{"formula": "amorphous In-Ga-Zn oxide (In:Ga:Zn = 1:1:2)", "case": "O atom (bonded to 1 In and 3 Zn at 1.84 to 2.21 Å), defect-free, quenched sample 1", "xc": "LAK on r2SCAN geometries", "remark": "such values missed their lab check; a learned potential made the glass", "quadrupole coupling C_Q of ¹⁷O [MHz]": 2.51}